Computed values

formula	system	method	remark	result
free pair of neutral helium and bismuth atoms	pair energy minus the sum of the isolated-atom energies, lowest state found	scalar-relativistic PBE0	not checked against measurements; lacks spin-orbit coupling, which matters here	V(r = 2 Å) 1.508 eV; V(r = 2.2 Å) 0.855 eV; V(r = 2.4 Å) 0.483 eV; V(r = 2.6 Å) 0.271 eV; V(r = 2.8 Å) 0.151 eV; V(r = 3 Å) 0.083 eV
an isolated pair of neutral Li and Xe atoms	lowest electronic state found, relative to the separate atoms	scalar-relativistic CCSD(T)	not checked against measurements	V(r = 1.6 Å) 6.477 eV; V(r = 1.8 Å) 3.241 eV; V(r = 2 Å) 1.621 eV; V(r = 2.2 Å) 0.830 eV; V(r = 2.4 Å) 0.450 eV; V(r = 2.6 Å) 0.267 eV